Computed values

According to r²SCAN shifted to the HSE06 gap, orthorhombic BiTaO4 [Pnc2, orthorhombic] has an a-axis refractive index at 589 nm of 2.46, a n_b(589 nm) of 2.35 and an index of refraction along c at a wavelength of 589 nm of 2.22. According to r²SCAN shifted to the HSE06 gap, triclinic KAu(SO4)2 [P-1, triclinic] has a refractive index at 589 nm in a direction 49° from the b axis of 1.62, a refractive index at 589 nm in a direction 41° from the a axis of 2.03 and a refractive index at 589 nm in a direction 46° from the b axis of 2.08. At the r²SCAN shifted to the HSE06 gap level, SrY2GeN4 [Cmcm] shows an a-axis refractive index at 589 nm of 2.61, a n_b(589 nm) of 2.59 and an index of refraction along c at a wavelength of 589 nm of 2.50. According to r²SCAN+rVV10 shifted to the HSE06 gap, triclinic C14H8Cl4N2OS [P-1, triclinic] has an index of refraction at 589 nm for light polarized 29° from the c-axis of 1.72, a refractive index at 589 nm in a direction 17° from the a axis of 1.95 and a refractive index at 589 nm in a direction 53° from the b axis of 2.04. At the r²SCAN shifted to the HSE06 gap + spin-orbit coupling level, monoclinic Sr6Bi2AsN [P21/c, monoclinic] shows a n_b(589 nm) of 3.65, a refractive index at 589 nm in a direction 53° from the a axis of 3.67 and an index of refraction at 589 nm for light polarized 18° from the c-axis of 3.75. According to r²SCAN+rVV10 shifted to the HSE06 gap, monoclinic ZrSe2S [P21/m, monoclinic] has an index of refraction at 589 nm for light polarized perpendicular to the ab-plane of 3.09, a n_b(589 nm) of 3.28 and an a-axis refractive index at 589 nm of 4.10. According to r²SCAN+rVV10 shifted to the HSE06 gap, monoclinic Cs2CeCu2Se4 [C2/m, monoclinic] has an index of refraction at 589 nm for light polarized perpendicular to the ab-plane of 2.50, a n_b(589 nm) of 2.87 and an a-axis refractive index at 589 nm of 3.39. At the r²SCAN+rVV10 shifted to the HSE06 gap level, trigonal NaAgHfCl6 [P-31c, trigonal] shows an ordinary refractive index at 589 nm of 1.86 and an index of refraction along c at a wavelength of 589 nm of 1.83.